compound	case	functional	remark	result
freestanding (100)-oriented Hf0.5Zr0.5O2 thin film 6 cation layers thick, cut from the ferroelectric orthorhombic Pca2_1 phase	polar axis c, Hf and Zr in alternate planes, 1×2 cell, bare, doped with 1 Ba for Hf and 1 O vacancy per 51 Å² cell, dopants in the second cation layer at the face with the lower vacuum level before doping	r²SCAN+rVV10	not checked against measurements; includes a lasting rearrangement of the host	doping energy per Ba atom, rock-salt BaO source and m-HfO2 sink 0.859 eV per Ba; change with doping in E_vac(high) − E_vac(low), with high and low denoting the faces as ranked before doping 0.32 eV
free-standing (101) slab of tetragonal (P42/nmc) HfO2 with 6 cation layers	indexed on a 3.6 × 3.6 × 5.2 Å cell, bare, doped with 1 Ba for Hf and 1 O vacancy per 45 Å² cell, dopants in the middle layers	PBEsol on r²SCAN+rVV10 geometries	not checked against measurements; includes the doped film's leaving its phase	doping energy per Ba atom, rock-salt BaO source and m-HfO2 sink -0.086 eV per Ba; absolute difference in vacuum-level step between the doped and undoped films 0.44 eV